Simulation summary

compound	symmetry	theory	result
CaH(NH$_2$)	P2$_1$2$_1$2$_1$, orthorhombic	GW (G₀W₀@r2SCAN)	calculated band gap E$_g$ 5.81 eV
Na2NbPdAs2	Pccm	r²SCAN	magnetization M 0.00 μB per atom